clean GaP(110) surface, etch step *GaF + HF(g) → *GaF-F + H (on 1 P) (HF splitting its H-F bond; once the site has reacted with 1 HF), 1.25 nm² surface cell by r2SCAN+rVV10 => TS Bader partial charge on the reacting Ga atom 1.46 e, TS Bader partial charge on the reacting P atom -0.70 e, TS Bader partial charge on the reacting F atom -0.76 e, TS Bader partial charge on the reacting H atom 0.24 e